With MACE-MPA-0 (machine-learned potential), we obtain for Cr1 O2 Pd1 [C2/m] (uniaxial strain ∥ [010]: +1.5%) a V/N of 12 Å3/atom.